RbNa<sub>2</sub>LaCl<sub>6</sub> (R3); DFT-HSE06; theoretical least direct gap: 6.71 eV; theoretical band gap with spin-orbit coupling: 6.59 eV
Ca<sub>3</sub>CrN<sub>3</sub> (Cmcm); DFT-HSE06; theoretical least direct gap: 1.71 eV
Re<sub>2</sub>SeS<sub>3</sub> (P-1); r²SCAN+rVV10; theoretical least direct gap: 1.21 eV; theoretical band gap with spin-orbit coupling: 1.04 eV
CaSi<sub>2</sub>B<sub>2</sub>O<sub>8</sub> (P-1); DFT-HSE06; theoretical least direct gap: 8.40 eV; theoretical band gap with spin-orbit coupling: 8.03 eV
AgC3O5N5 (P21/c); DFT-HSE06; theoretical least direct gap: 2.68 eV; theoretical band gap with spin-orbit coupling: 2.65 eV
CaLaMo<sub>2</sub>O<sub>8</sub> (I-4); r²SCAN+U; theoretical least direct gap: 1.05 eV
Zn3BeS4 (R3m); GW (G₀W₀@r²SCAN); theoretical least direct gap: 4.18 eV; quasiparticle weight at valence top: 0.79; quasiparticle weight at conduction bottom: 0.82; theoretical band gap with spin-orbit coupling: 4.16 eV; theoretical least direct gap with spin-orbit coupling: 4.16 eV
BaNi(SeO<sub>4</sub>)<sub>2</sub> (R-3); DFT-HSE06; theoretical least direct gap: 5.44 eV